LDA run on scandium aluminum gallium nitride (ScAl4GaN6) (space group P3m1) finished: density = 3.863 g cm⁻³, mean distance to the closest neighbouring atom = 1.902 Å, unit cell dimension a = 3.157 Å, c = 15.27 Å, mean Sc-site bond distance (CN = 4) = 2.020 Å
PET-OMat-S (machine-learned potential) run on BiSbCr2O6 (space group R3) finished: V/N = 13.1 Å³ per atom
GGA-PBEsol run on chromium(III) chloride, 2D form, +1% biaxial strain in its plane finished: EA = 4.83 eV
rSCAN run on Sn4SiGe5 (space group Imm2) finished: density of electronic states g(E) within roughly 0.2 eV on either side of the Fermi level = 0.052 states/eV per atom
GGA-PBE run on lead niobium titanium oxide (Pb2NbTiO6) (space group P4/mmm), +3% uniaxial strain along [110], other dimensions held finished: magnetic moment = 0.00 μ_B/atom
vdW-DF-cx run on chromium ferrite (space group Imma) finished: formation energy per atom = -1.64 eV atom⁻¹
PBE+D3(BJ) run on titanium platinum selenide (Ti2Pt3Se10) (space group P-3m1) finished: unit cell dimension a = 3.676 Å, c = 26.36 Å, density = 7.919 g cm⁻³, mean distance to the closest neighbouring atom = 2.535 Å, shortest center-to-vertex distance in the Se coordination polyhedron = 2.501 Å, longest Se–X distance (X = first-shell neighbor) = 2.592 Å
LDA run on Cr3GeO8 (space group Pmmm) finished: density of electronic states g(E) within roughly 0.4 eV on either side of the Fermi level = 0.357 states/eV per atom, degree of spin polarisation around EF = 91.18 %, largest single-site spin moment (m_max) = 2.034 μ_B
PET-OMat-S (machine-learned potential) run on cobalt platinum silicide (CoPtSi2) (space group Pmc2_1), +1.12% shear strain between [100] and [010] finished: energy difference ΔE with respect to the unstrained lattice = 0.592 meV per atom, shear stress σs = 1.279 GPa
HSE06@PBE run on tin silicide (SnSi7) (space group Cm) finished: theoretical band gap Eg = 0.65 eV
GGA-PBEsol run on GaAlAsP (space group Cm) (remark: doubtful) finished: CBM effective mass = 0.35 m_e
CHGNet 0.3.0 (machine-learned potential) run on Be12Pt (space group I4/mmm), +0.75% uniaxial strain along [001] finished: V/N = 8.4 Å³ per atom